Simulation summary

Q: What does r²SCAN-D4/SMD//B3LYP-D4 with no outer waters give for the aqueous conversion of [Hf(C6H4O2)(OH)3(H2O)]⁻ (distorted octahedral, singlet, ligand bound by 2 phenolic O) to [Hf(C6H4O2)(OH)3]⁻ (trigonal bipyramidal, singlet, ligand bound by 2 phenolic O) (balanced by liquid water; ligand, in any protonation state: catecholate) (remark: not checked against measurements)?
A: The standard Gibbs energy change at 25 °C is 12.9 kJ/mol.

Task: estimate the LC-ωPBE-D3(BJ)/SMD//B3LYP-D4 with no outer waters result for the aqueous conversion of [In(C5H7O2)(OH)(H2O)3]⁺ (octahedral, singlet, ligand bound by 2 carbonyl O) to [In(C5H7O2)(OH)(H2O)4]⁺ (pentagonal bipyramidal, singlet, ligand bound by 2 carbonyl O) (balanced by liquid water; ligand, in any protonation state: acetylacetonate) (remark: not checked against measurements).
Answer: standard Gibbs energy change at 25 °C 24.9 kJ/mol

Task: estimate the LC-ωPBE-D3(BJ)/SMD//B3LYP-D4 with no outer waters result for the aqueous conversion of [Mg(C5H7O2)(H2O)4]⁺ (octahedral, singlet, ligand bound by 2 carbonyl O) to [Mg(C5H7O2)(H2O)3]⁺ (trigonal bipyramidal, singlet, ligand bound by 2 carbonyl O) (balanced by liquid water; ligand, in any protonation state: acetylacetonate) (remark: not checked against measurements).
Answer: standard Gibbs energy change at 25 °C 8.5 kJ/mol

Q: What does LC-ωPBE-D3(BJ)/SMD//B3LYP-D4 with no outer waters give for the aqueous conversion of [In(C5H7NO4)(H2O)3]⁺ (distorted octahedral, singlet, ligand bound by 1 amine N and 2 carboxyl O) to [In(C5H7NO4)(H2O)4]⁺ (pentagonal bipyramidal, singlet, ligand bound by 1 amine N and 2 carboxyl O) (balanced by liquid water; ligand, in any protonation state: L-glutamate) (remark: not checked against measurements)?
A: The standard Gibbs energy change at 25 °C is 31.3 kJ/mol.

Q: What does ωB97M-V/SMD//B3LYP-D4 with no outer waters give for the aqueous conversion of C6H7O7⁻ (singlet, protonated at alcohol O and carboxyl O ×2) to C6H7O7⁻ (singlet, closed by a hydrogen bond from an acidic OH to another of its oxygens, protonated at alcohol O and carboxyl O ×2) (ligand, in any protonation state: citrate) (remark: not checked against measurements)?
A: The standard Gibbs energy change at 25 °C is -15.6 kJ/mol.

Task: estimate the PBE0-D3(BJ)/SMD//B3LYP-D4 with no outer waters result for the aqueous conversion of [Ru(C2H8N2)(H2O)4]³⁺ (octahedral, doublet, ligand bound by 2 amine N) to [Ru(C2H9N2)(OH)(H2O)4]³⁺ (octahedral, doublet, ligand bound by 1 amine N, protonated at amine N) (balanced by liquid water; ligand, in any protonation state: ethylenediamine) (remark: not checked against measurements).
Answer: standard Gibbs energy change at 25 °C 29.8 kJ/mol

Task: estimate the ωB97M-V/SMD//B3LYP-D4 with 12 explicit outer waters and a learned potential's vibrations result for the aqueous conversion of [Ge(C4H4O6)(OH)2(H2O)] (trigonal bipyramidal, singlet, ligand bound by 1 alcohol O and 1 carboxyl O, protonated at alcohol O and carboxyl O) to [Ge(C4H5O6)(OH)3] (tetrahedral, singlet, ligand bound by 1 alcohol O, protonated at alcohol O and carboxyl O ×2) (balanced by liquid water; ligand, in any protonation state: L-tartrate) (remark: not checked against measurements; unsure by about 10 kJ/mol).
Answer: standard Gibbs energy change at 25 °C 31.0 kJ/mol

Task: estimate the r²SCAN-D4/SMD//B3LYP-D4 with no outer waters result for the aqueous conversion of [Bi(NH3)6(H2O)]³⁺ (capped octahedral, singlet) to [Bi(NH3)6]³⁺ (octahedral, singlet) (balanced by liquid water) (remark: not checked against measurements).
Answer: standard Gibbs energy change at 25 °C 1.7 kJ/mol

Task: estimate the LC-ωPBE-D3(BJ)/SMD//B3LYP-D4 with no outer waters result for the aqueous conversion of [Ru(C2H3O3)(H2O)4]²⁺ (octahedral, doublet, ligand bound by 1 alcohol OH and 1 carboxyl O, protonated at coordinated alcohol O) to [Ru(C2H3O3)(H2O)5]²⁺ (octahedral, doublet, ligand bound by 1 alcohol O, protonated at carboxyl O) (balanced by liquid water; ligand, in any protonation state: glycolate) (remark: not checked against measurements).
Answer: standard Gibbs energy change at 25 °C 23.4 kJ/mol

Task: estimate the r²SCAN-D4/SMD//B3LYP-D4 with no outer waters result for the aqueous conversion of [Bi(NH2OH)(H2O)7]³⁺ (dodecahedral, singlet, ligand bound by 1 O on N, protonated at amine N) to [Bi(NH2OH)(H2O)8]³⁺ (tricapped trigonal prismatic, singlet, ligand bound by 1 amine N, protonated at O on N) (balanced by liquid water; ligand, in any protonation state: hydroxylamine) (remark: not checked against measurements).
Answer: standard Gibbs energy change at 25 °C 23.2 kJ/mol

Q: What does PBE0-D3(BJ)/SMD//B3LYP-D4 with no outer waters give for the aqueous conversion of [BiCl3(H2O)3] (octahedral, singlet) to [BiCl3(H2O)] (seesaw, singlet) (balanced by liquid water) (remark: not checked against measurements)?
A: The standard Gibbs energy change at 25 °C is -10.4 kJ/mol.

Task: estimate the ωB97M-V/SMD//B3LYP-D4 with no outer waters result for the aqueous conversion of [BiF2(OH)(H2O)2] (distorted square pyramidal, singlet) to [BiF2(OH)(H2O)3] (octahedral, singlet) (balanced by liquid water) (remark: not checked against measurements).
Answer: standard Gibbs energy change at 25 °C 9.5 kJ/mol

Q: What does ωB97M-V/SMD//B3LYP-D4 with 12 explicit outer waters and a learned potential's vibrations give for the aqueous conversion of [Au(C2H4NO2)(H2O)] (linear, singlet, ligand bound by 1 amine N) to [Au(C2H5NO2)(OH)] (linear, singlet, ligand bound by 1 amine N, protonated at carboxyl O) (balanced by liquid water; ligand, in any protonation state: glycinate) (remark: not checked against measurements; unsure by about 10 kJ/mol)?
A: The standard Gibbs energy change at 25 °C is 15.0 kJ/mol.

Q: What does ωB97M-V/SMD//B3LYP-D4 with no outer waters give for the aqueous conversion of [CoF(H2O)5]²⁺ (octahedral, singlet) to [CoF(H2O)5]²⁺ (octahedral, quintet) (remark: not checked against measurements)?
A: The standard Gibbs energy change at 25 °C is 19.2 kJ/mol.

Q: What does ωB97M-V/SMD//B3LYP-D4 with 12 explicit outer waters and a learned potential's vibrations give for the aqueous conversion of [In(CHN4)(H2O)5]²⁺ (octahedral, singlet, ligand bound by 1 ring N) to [In(CHN4)(H2O)6]²⁺ (pentagonal bipyramidal, singlet, ligand bound by 1 ring N) (balanced by liquid water; ligand, in any protonation state: tetrazolate) (remark: not checked against measurements; unsure by about 10 kJ/mol)?
A: The standard Gibbs energy change at 25 °C is 28.0 kJ/mol.

Q: What does PBE0-D3(BJ)/SMD//B3LYP-D4 with no outer waters give for the aqueous conversion of [In(C6H5N3)(H2O)5]³⁺ (octahedral, singlet, ligand bound by 1 ring N, protonated at ring N) to [In(C6H5N3)(H2O)6]³⁺ (pentagonal bipyramidal, singlet, ligand bound by 1 ring N, protonated at ring N) (balanced by liquid water; ligand, in any protonation state: benzotriazole) (remark: not checked against measurements)?
A: The standard Gibbs energy change at 25 °C is 21.9 kJ/mol.